At the r²SCAN level, Ba2BiInO6 (R-3) shows an electronic permittivity by r2SCAN of 5.53. According to r²SCAN, vacancy-ordered double perovskite cesium hexachlorotellurate(IV) has an electronic permittivity by r2SCAN of 3.30. According to r²SCAN, Li2MgCl4 (Cmmm) has an electronic permittivity by r2SCAN of 2.74. At the r²SCAN level, 2H-plumbous iodide (P-3m1) shows an electronic permittivity by r2SCAN of 5.66. Experimentally, it has an electronic permittivity of 5.9 (2H, along c). At the r²SCAN level, CaZnSi3O8 (P-1) shows an electronic permittivity by r2SCAN of 2.63. At the r²SCAN level, Sr2TiGeO6 (Fm-3m) shows an electronic permittivity by r2SCAN of 4.73. At the r²SCAN level, Be9Te6Se2Br2 (Pmm2) shows an electronic permittivity by r2SCAN of 5.79. At the r²SCAN level, thallium calcium chloride (Pnma) shows an electronic permittivity by r2SCAN of 3.27. According to r²SCAN, Li2SiO3 (Cmc21) has an electronic permittivity by r2SCAN of 2.56. At the r²SCAN level, reidite (zirconium(IV) silicate) shows an electronic permittivity by r2SCAN of 4.22. As measured, ZrSiO4 (phase not stated) has an electronic permittivity of 3.8 (from refractive index squared). At the r²SCAN level, beta-plumbous fluoride shows an electronic permittivity by r2SCAN of 3.19. In experiments on PbF2 (Fm-3m), the electronic permittivity is 2.9 (fluorite, approximate value). According to r²SCAN, orthorhombic lanthanum scandium oxide has an electronic permittivity by r2SCAN of 4.63. According to r²SCAN, matlockite (lead chloride fluoride) (P4/nmm) has an electronic permittivity by r2SCAN of 4.36. According to r²SCAN, sulvanite copper niobium selenide has an electronic permittivity by r2SCAN of 6.95. According to r²SCAN, Li5AgO3 (C2/m) has an electronic permittivity by r2SCAN of 3.97. According to r²SCAN, calcite-type aluminium orthoborate has an electronic permittivity by r2SCAN of 3.04. At the r²SCAN level, Y2PoO2 (I4/mmm) shows an electronic permittivity by r2SCAN of 7.27. At the r²SCAN level, TaReO6 (R-3) shows an electronic permittivity by r2SCAN of 7.95. According to r²SCAN, delafossite AgAlO2 (R-3m) has an electronic permittivity by r2SCAN of 5.32. According to r²SCAN, 2H-moly disulfide (P63/mmc) has an electronic permittivity by r2SCAN of 11.64. Measurements on it find an electronic permittivity of 15.2 (2H, in the basal plane, 298 K, Lorentz oscillator reflectance fit). According to r²SCAN, RbLi2Bi (Pmmn) has an electronic permittivity by r2SCAN of 6.45. According to r²SCAN, strontium lutetium oxide (Fd-3m) has an electronic permittivity by r2SCAN of 3.61. According to r²SCAN, Zn6S5 (I-4m2) has an electronic permittivity by r2SCAN of 5.61. According to r²SCAN, ilmenite sodium metabismuthate has an electronic permittivity by r2SCAN of 4.01. At the r²SCAN level, GaAl3As4 (P3m1) shows an electronic permittivity by r2SCAN of 8.74. At the r²SCAN level, Na5Sr2Sb3 (I4/mmm) shows an electronic permittivity by r2SCAN of 7.93. According to r²SCAN, SrCu2O2 (I41/amd) has an electronic permittivity by r2SCAN of 5.56. At the r²SCAN level, PbHfO4 (Cmmm) shows an electronic permittivity by r2SCAN of 5.11. At the r²SCAN level, MgCd2I6 (P-31m) shows an electronic permittivity by r2SCAN of 4.56. At the r²SCAN level, Si5O(AsO4)6 (R-3) shows an electronic permittivity by r2SCAN of 2.70. At the r²SCAN level, CdI (C2/m) shows an electronic permittivity by r2SCAN of 5.82. At the r²SCAN level, SrCa3O4 (Pm-3m) shows an electronic permittivity by r2SCAN of 3.53.